DFT results

[DFT (PBEsol)] PdNiO2 in R-3m: density of states N(E) averaged over approximately E_F ± 0.2 eV = 0.609 states/eV per atom, average band velocity magnitude at E_F = 3.116 10⁵ m/s